Computed values

| compound | system | functional | remark | smallest-magnitude principal value of the ⁶⁹Ga hyperfine tensor [MHz] | ⁶⁹Ga principal hyperfine coupling constant (second largest in magnitude) [MHz] | gallium-69 hyperfine parameter along the principal axis of strongest coupling [MHz] |
|---|---|---|---|---|---|---|
| hexagonal gallium nitride | In–Mn defect pair (In_Ga–Mn_Ga), charge 0, spin 2, about Cs symmetry, nucleus: Ga with 4 N at 1.93 to 1.96 Å, 3.23 Å from the atom with the most spin, mean of 2 alike | hybrid DFT (HSE06) | the isotropic part lacks core polarization | 16.3 | 16.7 | 20.5 |
| zinc blende gallium arsenide | B–vacancy defect pair (B_Ga–Vac_As), charge 0, spin 1/2, about Cs symmetry, nucleus: Ga with 4 As at 2.45 to 2.49 Å, 3.92 Å from the atom with the most spin, mean of 2 alike | hybrid DFT (HSE06) | this charge is never the stable one; the isotropic part lacks core polarization | 47.4 | 48.0 | 51.4 |
| 3C-gallium phosphide | N–H defect pair (N_P–Hᵢ), charge 0, spin 1/2, about C3v symmetry, nucleus: Ga with 1 H at 2.12 Å and 3 P at 2.33 Å, with the most spin | hybrid DFT (HSE06) | the isotropic part lacks core polarization | 1009 | 1009 | 1338 |
| β-gallium oxide | Sr incorporated on the Ga sublattice (Sr_Ga), charge +1, spin 1, on the Ga site with 6 O at a mean 2.00 Å, about Cs symmetry, nucleus: Ga with 6 O at 1.92 to 2.07 Å, 3.24 Å from the atom with the most spin, mean of 2 alike | hybrid DFT (HSE06) | a lower, rearranged state exists; the isotropic part lacks core polarization | -15.1 | -15.6 | -15.9 |